First-principles data

PET-OMat-S (machine-learned potential) predicts that Ga₃Bi₂InN₆ (P31m) (remark: without LO-TO splitting) has a highest Γ-point phonon frequency of 597 cm⁻¹.